{"formula": "wurtzite AlN doped with 33.3% Dy on the cation sites", "case": "stress-free, one quasi-random Al32Dy16N48 cell, single domain", "xc": "r2SCAN meta-GGA", "remark": "not checked against measurements", "piezoelectric stress constant e33 [C m⁻²]": 1.89, "piezoelectric stress constant e31 [C m⁻²]": -0.74, "piezoelectric stress constant e15 [C m⁻²]": -0.39, "e31,f [C m⁻²]": -1.71}
{"formula": "wurtzite AlN co-doped with Ca on 2.08% of cation sites and O on 2.08% of anion sites", "case": "stress-free, one quasi-random Al47CaN47O cell, single domain", "xc": "r²SCAN+rVV10", "remark": "not checked against measurements", "piezoelectric stress constant e33 [C m⁻²]": 1.55, "piezoelectric stress constant e31 [C m⁻²]": -0.61, "piezoelectric stress constant e15 [C m⁻²]": -0.33, "e31,f [C m⁻²]": -1.07}
{"formula": "wurtzite Zn0.67Mg0.33O doped with 8.33% Sr on the cation sites", "case": "stress-free, one quasi-random Zn28Mg16Sr4O48 cell, single domain", "xc": "HSE06 hybrid DFT", "remark": "not checked against measurements", "piezoelectric stress constant e33 [C m⁻²]": 1.42, "piezoelectric stress constant e31 [C m⁻²]": -0.53, "piezoelectric stress constant e15 [C m⁻²]": -0.44, "e31,f [C m⁻²]": -1.30}
{"formula": "wurtzite GaN with Gd on 33.3% of the cation sites", "case": "(0001) film at -1% biaxial strain, one quasi-random Ga32Gd16N48 cell, single domain", "xc": "r²SCAN+rVV10", "remark": "not checked against measurements", "piezoelectric stress constant e33 [C m⁻²]": 1.32, "piezoelectric stress constant e31 [C m⁻²]": -0.73, "piezoelectric stress constant e15 [C m⁻²]": -0.48, "e31,f [C m⁻²]": -1.40}
{"formula": "wurtzite GaN doped with 33.3% Y on the cation sites", "case": "(0001) film at -3% biaxial strain, one quasi-random Ga32Y16N48 cell, single domain", "xc": "GGA-PBEsol", "remark": "not checked against measurements", "piezoelectric stress constant e33 [C m⁻²]": 1.00, "piezoelectric stress constant e31 [C m⁻²]": -0.79, "piezoelectric stress constant e15 [C m⁻²]": -0.68, "e31,f [C m⁻²]": -1.27}
{"formula": "wurtzite Al0.75Sc0.25N doped with 8.33% Lu on the cation sites", "case": "stress-free, one quasi-random Al32Sc12Lu4N48 cell, single domain", "xc": "r2SCAN meta-GGA", "remark": "not checked against measurements", "piezoelectric stress constant e33 [C m⁻²]": 2.32, "piezoelectric stress constant e31 [C m⁻²]": -0.71, "piezoelectric stress constant e15 [C m⁻²]": -0.25, "e31,f [C m⁻²]": -2.04}
{"formula": "wurtzite AlN alloyed with Ca and Zr at 16.7% and 16.7% of the cation sites, respectively", "case": "stress-free, one quasi-random Al32Ca8Zr8N48 cell, single domain", "xc": "GGA-PBEsol", "remark": "not checked against measurements", "piezoelectric stress constant e33 [C m⁻²]": 1.93, "piezoelectric stress constant e31 [C m⁻²]": -0.75, "piezoelectric stress constant e15 [C m⁻²]": -0.34, "e31,f [C m⁻²]": -1.85}
{"formula": "wurtzite-type AlN containing Ge at 18.8% of cation sites and charge-balancing cation vacancies at 6.25% of cation sites", "case": "stress-free, one quasi-random Al36Ge9N48 cell, single domain", "xc": "r2SCAN meta-GGA", "remark": "not checked against measurements", "piezoelectric stress constant e33 [C m⁻²]": 1.41, "piezoelectric stress constant e31 [C m⁻²]": -0.57, "piezoelectric stress constant e15 [C m⁻²]": -0.29, "e31,f [C m⁻²]": -0.96}
{"formula": "ZrO2 (polar orthorhombic, No. 29) doped with Sr and Mo on 3.12% and 3.12% of the cation sites respectively", "case": "stress-free, one quasi-random Zr30SrMoO64 cell, single domain, axis 1 the long one and 3 along the polarization as counted from fluorite", "xc": "DFT-LDA", "remark": "not checked against measurements", "piezoelectric stress constant e33 [C m⁻²]": -1.95, "piezoelectric stress constant e31 [C m⁻²]": -1.66, "piezoelectric stress constant e32 [C m⁻²]": -1.79, "piezoelectric stress constant e15 [C m⁻²]": -0.19, "piezoelectric stress constant e24 [C m⁻²]": 0.84}
{"formula": "wurtzite Al0.75Sc0.25N with Ga on 8.33% of the cation sites", "case": "(0001) film at +3% biaxial strain, one quasi-random Al32Sc12Ga4N48 cell, single domain", "xc": "r²SCAN+rVV10", "remark": "not checked against measurements", "piezoelectric stress constant e33 [C m⁻²]": 3.05, "piezoelectric stress constant e31 [C m⁻²]": -0.59, "piezoelectric stress constant e15 [C m⁻²]": -0.09, "e31,f [C m⁻²]": -2.62}
{"formula": "Hf0.5Zr0.5O2 (polar orthorhombic Pca2₁) doped with Be on 3.12% of the cation sublattice and charge-balanced by vacancies on 1.56% of O sites", "case": "(111) film at -2% biaxial strain, one quasi-random Zr16Hf15BeO63 cell, single domain, axis 1 the long one and 3 along the polarization as counted from fluorite", "xc": "r2SCAN meta-GGA", "remark": "not checked against measurements", "piezoelectric stress constant e33 [C m⁻²]": -2.02, "piezoelectric stress constant e31 [C m⁻²]": -2.02, "piezoelectric stress constant e32 [C m⁻²]": -2.29, "piezoelectric stress constant e15 [C m⁻²]": -0.64, "piezoelectric stress constant e24 [C m⁻²]": 0.56}
{"formula": "wurtzite AlN doped with 41.7% Sc on the cation sites", "case": "(0001) film at 0% biaxial strain, one quasi-random Al28Sc20N48 cell, single domain", "xc": "r²SCAN+rVV10", "remark": "not checked against measurements; functionals disagree widely", "piezoelectric stress constant e33 [C m⁻²]": 2.88}
{"formula": "wurtzite Zn0.67Mg0.33O doped with 4.17% Ca on the cation sites", "case": "stress-free, one quasi-random Zn30Mg16Ca2O48 cell, single domain", "xc": "r2SCAN meta-GGA", "remark": "not checked against measurements", "piezoelectric stress constant e33 [C m⁻²]": 1.48, "piezoelectric stress constant e31 [C m⁻²]": -0.63, "piezoelectric stress constant e15 [C m⁻²]": -0.45, "e31,f [C m⁻²]": -1.50}
{"formula": "Hf0.5Zr0.5O2 (polar orthorhombic, No. 29) doped with Sc and Nb on 12.5% and 12.5% of the cation sites respectively", "case": "stress-free, one quasi-random Hf12Zr12Sc4Nb4O64 cell, single domain, axis 1 the long one and 3 along the polarization as counted from fluorite", "xc": "r²SCAN+rVV10", "remark": "not checked against measurements", "piezoelectric stress constant e33 [C m⁻²]": -1.56, "piezoelectric stress constant e31 [C m⁻²]": -2.14, "piezoelectric stress constant e32 [C m⁻²]": -1.88, "piezoelectric stress constant e15 [C m⁻²]": -0.36, "piezoelectric stress constant e24 [C m⁻²]": 0.71}
{"formula": "wurtzite-type GaN containing Ge at 12.5% of cation sites and charge-balancing cation vacancies at 4.17% of cation sites", "case": "stress-free, one quasi-random Ga40Ge6N48 cell, single domain", "xc": "r²SCAN+rVV10", "remark": "not checked against measurements", "piezoelectric stress constant e33 [C m⁻²]": 0.81, "piezoelectric stress constant e31 [C m⁻²]": -0.39, "piezoelectric stress constant e15 [C m⁻²]": -0.31, "e31,f [C m⁻²]": -0.59}
{"formula": "polar orthorhombic (Pca21) HfO2", "case": "(101) film at 0% biaxial strain, single domain, axis 1 the long one and 3 along the polarization as counted from fluorite", "xc": "DFT-LDA", "remark": "not checked against measurements", "piezoelectric stress constant e33 [C m⁻²]": -1.47, "piezoelectric stress constant e31 [C m⁻²]": -1.27, "piezoelectric stress constant e32 [C m⁻²]": -1.36, "piezoelectric stress constant e15 [C m⁻²]": -0.16, "piezoelectric stress constant e24 [C m⁻²]": 0.71}
{"formula": "HfO2 (polar orthorhombic, No. 29) doped with Al and Nb on 3.12% and 3.12% of the cation sites respectively", "case": "stress-free, one quasi-random Hf30AlNbO64 cell, single domain, axis 1 the long one and 3 along the polarization as counted from fluorite", "xc": "r²SCAN+rVV10", "remark": "not checked against measurements", "piezoelectric stress constant e33 [C m⁻²]": -1.49, "piezoelectric stress constant e31 [C m⁻²]": -2.01, "piezoelectric stress constant e32 [C m⁻²]": -1.61, "piezoelectric stress constant e15 [C m⁻²]": -0.33, "piezoelectric stress constant e24 [C m⁻²]": 0.65}
{"formula": "wurtzite ZnO doped with 66.7% Mg on the cation sites", "case": "stress-free, one quasi-random Mg32Zn16O48 cell, single domain", "xc": "HSE06 hybrid DFT", "remark": "not checked against measurements", "piezoelectric stress constant e33 [C m⁻²]": 1.53, "piezoelectric stress constant e31 [C m⁻²]": -0.62, "piezoelectric stress constant e15 [C m⁻²]": -0.41, "e31,f [C m⁻²]": -1.49}
{"formula": "wurtzite AlN with Si on 18.8% of the cation sites and compensating vacancies on 6.25% of the cation sites", "case": "stress-free, one quasi-random Al36Si9N48 cell, single domain", "xc": "r²SCAN+rVV10", "remark": "not checked against measurements", "piezoelectric stress constant e33 [C m⁻²]": 1.51, "piezoelectric stress constant e31 [C m⁻²]": -0.59, "piezoelectric stress constant e15 [C m⁻²]": -0.30, "e31,f [C m⁻²]": -1.02}
{"formula": "Hf0.5Zr0.5O2 in the polar orthorhombic Pca2_1 structure with Y replacing 3.12% and Gd replacing 3.12% of the cations, charge-balanced by vacancies on 1.56% of the O sites", "case": "stress-free, one quasi-random Hf15Zr15YGdO63 cell, single domain, axis 1 the long one and 3 along the polarization as counted from fluorite", "xc": "GGA-PBEsol", "remark": "not checked against measurements", "piezoelectric stress constant e33 [C m⁻²]": -1.38, "piezoelectric stress constant e31 [C m⁻²]": -1.26, "piezoelectric stress constant e32 [C m⁻²]": -1.53, "piezoelectric stress constant e15 [C m⁻²]": -0.19, "piezoelectric stress constant e24 [C m⁻²]": 0.68}
{"formula": "wurtzite AlN alloyed with Zn and Ti at 16.7% and 16.7% of the cation sites, respectively", "case": "(0001) film at +3% biaxial strain, one quasi-random Al32Zn8Ti8N48 cell, single domain", "xc": "r2SCAN meta-GGA", "remark": "not checked against measurements", "piezoelectric stress constant e33 [C m⁻²]": 2.48, "piezoelectric stress constant e31 [C m⁻²]": -0.28, "piezoelectric stress constant e15 [C m⁻²]": -0.04, "e31,f [C m⁻²]": -1.59}
{"formula": "Pca2₁ HfO2 with Zr on 25% of cation sites, the dopants filling neighbouring cation planes one after another along a", "case": "stress-free, Hf24Zr8O64 cell, single domain, axis 1 the long one and 3 along the polarization as counted from fluorite", "xc": "DFT-LDA", "remark": "not checked against measurements", "piezoelectric stress constant e33 [C m⁻²]": -1.55, "piezoelectric stress constant e31 [C m⁻²]": -1.25, "piezoelectric stress constant e32 [C m⁻²]": -1.45, "piezoelectric stress constant e15 [C m⁻²]": -0.17, "piezoelectric stress constant e24 [C m⁻²]": 0.72}
{"formula": "Hf0.5Zr0.5O2 (polar orthorhombic Pca2₁) doped with Gd on 12.5% of the cation sublattice and charge-balanced by vacancies on 3.12% of O sites", "case": "(001) film at +2% biaxial strain, one quasi-random Hf14Zr14Gd4O62 cell, single domain, axis 1 the long one and 3 along the polarization as counted from fluorite", "xc": "DFT-LDA", "remark": "not checked against measurements", "piezoelectric stress constant e33 [C m⁻²]": -1.52, "piezoelectric stress constant e31 [C m⁻²]": -0.82, "piezoelectric stress constant e32 [C m⁻²]": -1.17, "piezoelectric stress constant e15 [C m⁻²]": -0.02, "piezoelectric stress constant e24 [C m⁻²]": 0.59}
{"formula": "wurtzite AlN alloyed with Zn and Ti at 8.33% and 8.33% of the cation sites, respectively", "case": "(0001) film at 0% biaxial strain, one quasi-random Al40Zn4Ti4N48 cell, single domain", "xc": "DFT-LDA", "remark": "not checked against measurements", "piezoelectric stress constant e33 [C m⁻²]": 1.92, "piezoelectric stress constant e31 [C m⁻²]": -0.66, "piezoelectric stress constant e15 [C m⁻²]": -0.31, "e31,f [C m⁻²]": -1.40}